Q: What does GFN1-xTB (tight binding) give for ordered Sn0.2Si0.8C (P3m1, No. 156) (under biaxial strain of +0.5% in the (11-20) plane)?
A: The V/N is 12 Å3/atom.

Task: estimate the DFT-PBEsol result for In6PAs5 (P3m1, No. 156).
Answer: V/N 28 Å3/atom

Task: estimate the EAM (force field) result for PtCuAl3 (P3m1, No. 156) (under biaxial strain of +1% in the (0001) plane) (remark: without LO-TO splitting).
Answer: highest Γ-point phonon frequency 323 cm-1

Q: What does DFT-r2SCAN give for Ba2SnTiO6 (P4/mmm, No. 123) (under biaxial strain of -0.8% in the (001) plane)?
A: The strain energy Es is 1.851 meV/atom and the average in-plane stress (tensile positive) is -2.808 GPa.

Task: estimate the DFT-PBEsol result for MnFeNi2 (Pmmm) (+0.8% biaxial strain in the (001) plane) (remark: not the ground state).
Answer: a-axis lattice constant 2.461 angstrom, unit-cell parameter b 3.578 angstrom, lattice parameter c 4.882 angstrom, density 8.811 g/cm^3, average nearest-neighbour interatomic distance 2.440 angstrom and min. Fe–1NN distance 2.441 angstrom

Q: What does DFT-PBEsol give for Bi2Se (P-3m1, No. 164) (under biaxial strain of +2.4% in the (10-10) plane)?
A: The V/N is 31 Å3/atom.

Q: What does PET-MAD-S 1.6 (machine-learned potential) give for ZrSi4C5 (Imm2, No. 44)?
A: The isotropic shear modulus μ (Hill approximation) is 119.3 GPa and the VRH Young's modulus is 296.7 GPa.

Task: estimate the DFT-PBEsol result for CaPbF4 (R-3m, No. 166).
Answer: Debye temperature (elastic) 297.2 K

Task: estimate the DFT-PBE result for LiGaGe (P63mc) (-1% biaxial strain in the (0001) plane) (remark: doubtful).
Answer: density of states N(E) averaged over approximately EF ± 0.2 eV 0.068 states/eV per atom

Task: estimate the MACE-MPA-0 (machine-learned potential) result for GaAlO3 (R-3) (remark: without LO-TO splitting).
Answer: highest Γ-point phonon frequency 689 cm-1

Q: What does DFT-PBE give for MgInAlO4 (R3m, No. 160)?
A: The frequency of the lowest Γ-point optical mode (negative values denote imaginary frequencies) is 117.0 cm-1.

Q: What does rigid-ion Morse (force field) give for ordered Ba0.5Sr0.5TiO3 (R3m, No. 160) (under biaxial strain of -1% in the (0001) plane) (remark: doubtful)?
A: The strain energy Es is 2.986 meV/atom and the average in-plane stress (tensile positive) is -3.931 GPa.

Q: What does DFT-PBEsol give for MnAl2B6 (C2/m, No. 12)?
A: The magnetic moment is 0.2 μ_B/atom.

Q: What does PET-MAD-S 1.6 (machine-learned potential) give for GeSiN2O (Cm) (-0.5% uniaxial strain along [100])?
A: The V/N is 13 Å3/atom.

Task: estimate the DFT-PBEsol result for BaAl2TiO6 (P4/mmm, No. 123).
Answer: CBM effective mass 0.89 m₀

Task: estimate the DFT-r2SCAN result for Ta2Nb4C3N3 (P3m1, No. 156).
Answer: theoretical band gap 0.0 eV

Task: estimate the DFT-PBEsol result for Pb2Si3CGe4 (R3m, No. 160) (under 1.5 GPa pressure).
Answer: V/N 22 Å3/atom

Task: estimate the DFT-PBE result for LuAl3O6 (R3, No. 146).
Answer: C13 91.37 GPa, C33 299.7 GPa, C44 94.51 GPa, Voigt-Reuss-Hill Poisson ratio ν_VRH 0.273, longitudinal sound velocity vl (polycrystalline) 7.351 km/s and aggregate shear-wave velocity VS 4.105 km/s

Task: estimate the DFT-PBEsol result for tetragonal BaC2 (I4/mmm, No. 139).
Answer: frequency of the lowest Γ-point optical mode (negative values denote imaginary frequencies) 152.4 cm-1, average ε∞ 3.615, mean long-wavelength refractive index 1.901 and Δn (ne − no) 0.143

Q: What does PET-OMat-S+D3(BJ) (machine-learned potential) give for PTaBr8 (P2/m)?
A: The V/N is 29 Å3/atom.

Q: What does PBE+U give for MgGd2Pd2 (P4/mbm, No. 127)?
A: The magnetic moment is 3.0 μ_B/atom.

Task: estimate the rigid-ion Morse (force field) result for ordered Mg0.5Zn0.5O (R-3m, No. 166) ([11-20] axis strained uniaxially by -1.5%).
Answer: V/N 9 Å3/atom

Q: What does GFN1-xTB (tight binding) give for WMo2ReS8 (P3m1, No. 156) (strained +4.5% in shear between [1-100] and [11-20])?
A: The density of states N(E) averaged over approximately EF ± 0.4 eV is 0.280 states/eV per atom.

Task: estimate the DFT-r2SCAN result for Mg2GaVP4 (I-4) (remark: doubtful: the gap is so narrow that the bands may be inverted).
Answer: CBM effective mass 0.42 m₀

Q: What does DFT-PBE give for CaSn (Cmcm, No. 63) (under uniaxial strain of +2% in the [001] direction, other dimensions fixed)?
A: The density of states N(E) averaged over approximately EF ± 0.2 eV is 0.511 states/eV per atom, the strain energy Es is 2.229 meV/atom and the longitudinal stress in uniaxial tension (+) or compression (−) is 1.321 GPa.

Task: estimate the PET-OMat-S (machine-learned potential) result for RuRhNiAl (F-43m, No. 216).
Answer: V/N 13 Å3/atom

Q: What does GW (G0W0 from PBE) give for wurtzite BeSe?
A: The theoretical band gap is 4.5 eV.
Experiment gives BeSe (F-43m) a band gap of 4.2 eV.

Task: estimate the DFT-PBE result for LiZnPS4 (I-4, No. 82) (under 0.5 GPa pressure).
Answer: frequency of the lowest Γ-point optical mode (negative values denote imaginary frequencies) 81.99 cm-1, average ε∞ 4.852, mean long-wavelength refractive index 2.203 and Δn (ne − no) 0.031

Q: What does r²SCAN+rVV10 give for Mg14CdSb (P-6m2)?
A: The density of states N(E) averaged over approximately EF ± 0.4 eV is 0.364 states/eV per atom.

Task: estimate the PET-OMat-S (machine-learned potential) result for MnGaGe (P4/nmm) (+1% biaxial strain in the (100) plane).
Answer: strain energy Es 1.353 meV/atom and average in-plane stress (tensile positive) 1.433 GPa

Task: estimate the DFT-r2SCAN result for ordered Sn0.5Ge0.5 (P63/mmc, No. 194).
Answer: frequency of the lowest Γ-point optical mode (negative values denote imaginary frequencies) 64.98 cm-1

Task: estimate the DFT-r2SCAN result for ordered ScIn0.5Ga0.5O3 (R3, No. 146) (under biaxial strain of +1% in the (0001) plane).
Answer: V/N 12 Å3/atom